crystal	symmetry	case	functional	remark	result	measured
Y2InSe	Cmcm	-	GGA-PBEsol	-	electron-phonon resistivity at room temperature along the direction of highest conductivity 29.94 uOhm cm; resistivity anisotropy ρ_max/ρ_min 2.13; electron-phonon resistivity at 77 K in the Ziman approximation 8.34 uOhm cm; temperature coefficient of resistivity (TCR) due to electron-phonon scattering at room temperature 0.351 % per K; Drude transport lifetime τtr at room temperature 11.3 fs; ħω_p (PBEsol) 3.10 eV	-
wurtzite-derived magnesium germanium nitride	-	-	r2SCAN's harmonic phonons, and in part a learned potential's expansion of a structure that it relaxed and DFT didn't	-	zero-point correction to Eg calculated with r2SCAN phonons -349 meV; ΔEg(300 K) vs. the clamped-nuclei gap (r²SCAN phonons) -436 meV; rate of band-gap change with temperature around 300 K, using r2SCAN lattice dynamics -0.567 meV/K	-
chalcopyrite zinc silicon phosphide	-	-	a thermal average over PBEsol's bands (fitted to HSE06's, with spin-orbit coupling)	-	HSE06 hole conductivity mass m*_cond 0.503 m_e	-
distrontium iridium tetroxide	I4/mmm, No. 139	-	r²SCAN	the magnetic order is undecided	total magnetic moment per atom 0.13 μ_B/atom	Sr2IrO4 (I41/acd): saturation moment per atom = 0.0071 μB (polycrystal, 5 K, weak ferromagnet, value at 70 kOe, magnetometry)
YAM	P21/c, No. 14	compare: mixture	BEEF-vdW against the same mixture relaxed again	-	E(compound) − E(competing-phase mixture) in BEEF-vdW -12 meV atom⁻¹	-
GaY2Te	Cmcm, No. 63	-	r²SCAN	-	mean atomic volume 26.5 Å3/atom	-
V3Sc2O8	C2/m, No. 12	(100) surface	r²SCAN	-	work function Φ 3.93 eV	-
lanthanum tantalum oxynitride	Fmmm, No. 69	(010) surface	r²SCAN	-	surface energy γ 1.53 J/m2	-
SrGeSe2	Pmc21	-	AMSET without the carriers' screening of phonons (r2SCAN's bands fitted to HSE06's, with spin-orbit coupling)	-	AMSET-calculated electron mobility μe at 600 K 35 cm²/(V s); n-type PF_max at 600 K calculated with AMSET 4.9 μW/(cm K²); S (AMSET, ne = 10¹⁹ cm⁻³, T = 600 K) -258 μV/K; ZT at optimal n-type doping (T = 600 K, assumed κL) 0.24; electron drift mobility along the second-best axis at T = 600 K from AMSET 38 cm²/(V s); inverse electron lifetime due to polar phonons in the impurity-free crystal at 600 K 145.7 per ps	-
Li2P2S6	P21/c	-	HSE	-	calculated lowest direct bandgap 3.19 eV	-
ZrTe4	P21/m, No. 11	-	HSE	-	calculated bandgap energy 0.57 eV	-
cubic perovskite PaRbO3	-	(100) surface	r²SCAN	may be polar	surface energy γ 1.37 J/m2	-